Formula; Symmetry; Case; Method; Remark; Result
B2MgNi2O6; Pnnm, orthorhombic; neutral Vac_O, at the O-rich extreme; r2SCAN+U; -; formation energy 7.03 eV
Ba3CaLaFe5O13; P4/mmm; -; r2SCAN+U; -; net magnetic moment 0.00 μB/atom
TiVRe10N6; P-6m2; -; r2SCAN meta-GGA; -; bulk modulus 395 GPa
LuOsRe3Ta3; R-3m, rhombohedral; (01-12)-oriented surface; r2SCAN meta-GGA; -; surface energy 2.98 J/m2
Bi7Rb6Te14; P-3m1, trigonal; (0001)-oriented surface; r2SCAN+rVV10; -; surface energy 0.23 J/m2
Hf3AlC2 MAX phase; P63/mmc; -; r2SCAN meta-GGA; -; "shear modulus 131 GPa; Young's modulus 311 GPa"
Ba3Pt2Te; P63/mmc; -; r2SCAN+rVV10; -; "shear modulus 16 GPa; Young's modulus 43 GPa"
Sr2PaN3; C2/m; neutral N vacancy; r2SCAN meta-GGA; -; change of the net moment by a vacancy 0.00 μB
La2NO; I4_1/amd, tetragonal; (001)-oriented surface; r2SCAN+rVV10; -; surface energy 1.06 J/m2
CoGa5U; P4/mmm, tetragonal; (001)-oriented surface, alternative slab cut; r2SCAN meta-GGA; -; work function 4.35 eV
Cd31CmAsTe23S8; Cm; -; r2SCAN+rVV10; -; volume 31.9 Å³/atom
Cu10Al6TiTe16; I-43m; -; r2SCAN+rVV10, with faces that a learned potential relaxed and DFT didn't; -; formation energy of a 5 nm particle, from slabs that a learned potential relaxed and DFT didn't -0.267 eV per atom
P2Ra4S; I-42d, tetragonal; -; r2SCAN+rVV10; -; volume 35.5 Å³/atom
FeGdSc30Se32Te16; Fmm2, orthorhombic; -; r2SCAN+rVV10; the magnetic order is undecided; "largest atomic moment 7.00 μB; magnetisation 0.07 T; lead of parallel spins over the best other order 0.0 meV per magnetic atom"
Ca7Re8O32; P-4; -; r2SCAN meta-GGA; -; computed band gap 0.50 eV
La11Ni8Sb11; C2, monoclinic; -; the study of doping limits (r2SCAN+rVV10, against HSE06's band edges); -; "p-type doping limit above the valence-band top -0.59 eV; n-type doping limit below the conduction-band bottom -0.80 eV"